According to HSE06@PBE, ordered AlP₀.₅As₀.₅(110) (space group No. 31) (3.4 Å thick film) has an ionization potential (IP) of 6.22 eV.
According to PBE+D3(BJ), a freestanding sheet of Sb₂Se₂Te (space group No. 160) (1-layer-thick film) (remark: doubtful) has an ionization potential (IP) of 4.91 eV.
At the optB88-vdW level, a freestanding sheet of ordered InSe₀.₅S₀.₅ (space group No. 8) (1-layer-thick film) shows an ionization potential (IP) of 6.32 eV.
At the PBE0@PBE level, ordered Ga₀.₇₅Al₀.₂₅As(112̄0) (space group No. 156) (4.1 Å thick film) shows an ionization potential (IP) of 6.34 eV.
At the PBEsol level, the (001) surface of monoclinic LaTaO4 (space group P21/c) (11.4 Å film) shows an ionization potential (IP) of 5.63 eV.
According to r²SCAN+D3(BJ)-ATM, a (110) slab of hafnon (hafnium silicate) (11.6 Å thick film) has an ionization potential (IP) of 8.23 eV.
According to HSE06@PBE, ordered Ga₀.₅Al₀.₅P(100) (space group No. 115) (17.5 Å thick film) has an ionization potential (IP) of 5.97 eV.
At the PBE+D3(BJ) level, the (11-20) surface of In3P2As (space group P3m1) (8.5 Å film) shows an ionization potential (IP) of 5.00 eV.
According to HSE06@PBE, ordered Ge₀.₅Si₀.₅O₂(100) (space group No. 31) (4.2 Å thick film) has an ionization potential (IP) of 8.56 eV.
According to revTPSS, hexagonal cesium cadmium bromide(101̄0) (19.8 Å thick film) has an ionization potential (IP) of 5.84 eV.
According to LDA, rock-salt scandium nitride(001) (4.5 Å thick film) has an ionization potential (IP) of 3.64 eV.
At the PBE level, boron phosphide(112̄0) (space group No. 166) (6.4 Å thick film) shows an ionization potential (IP) of 5.26 eV.
At the HSE06@PBE level, orthorhombic zinc monoantimonide(001) (space group No. 61) (12.1 Å thick film) shows an ionization potential (IP) of 4.82 eV.
According to r2SCAN, ordered Mg₀.₂Zn₀.₈O(110) (space group No. 139) (6.4 Å thick film) has an ionization potential (IP) of 5.07 eV.
At the PBE level, lutetium tantalate(001) (space group No. 13) (5.2 Å thick film) shows an ionization potential (IP) of 6.73 eV.
At the PBEsol+D3(BJ) level, α-quartz silica(0001) (space group No. 154) (5.5 Å thick film) shows an ionization potential (IP) of 8.31 eV. Experiment gives SiO2 (amorphous) an ionisation energy of 9.4 eV.
At the r²SCAN+D3(BJ) level, a freestanding sheet of ordered GaSe₀.₇₅S₀.₂₅ (space group No. 8) (2 layers thick) (remark: doubtful) shows an ionization potential (IP) of 5.71 eV.
At the PBEsol level, CdPbTe₂(112̄0) (space group No. 166) (6.6 Å thick film) shows an ionization potential (IP) of 4.60 eV.
At the r²SCAN+rVV10 level, a freestanding sheet of molybdomenite (lead selenite) (2 layers thick) shows an ionization potential (IP) of 6.05 eV.
According to PBE+D3, a freestanding sheet of arsenic triselenide (space group No. 14) (1-layer-thick film) has an ionization potential (IP) of 5.23 eV.
According to r2SCAN, a sheet of Ga2SSe (remark: doubtful) has an ionization potential (IP) of 6.35 eV.
At the vdW-DF level, wolframite-type zinc tungstate(001) (10.0 Å thick film) shows an ionization potential (IP) of 7.64 eV.
At the AM05 level, zirconium nitride fluoride(110) (space group No. 216) (9.1 Å thick film) shows an ionization potential (IP) of 4.59 eV.
At the rSCAN level, a freestanding sheet of molybdenum sulfide selenide shows an ionization potential (IP) of 5.80 eV.